Simulation summary

When gaseous SnF2(OH)2 (name: difluorodihydroxotin) is calculated with G0W0@ωB97X-D3(BJ)//ωB97X-D3(BJ) (remark: not checked against measurements), the binding energy of occupied level 8 (counted from the highest, with levels of like energy grouped) is 19.4 eV, the binding energy of occupied level 9 (counted from the highest, with levels of like energy grouped) is 31.7 eV and the binding energy of occupied level 10 (counted from the highest, with levels of like energy grouped) is 36.2 eV.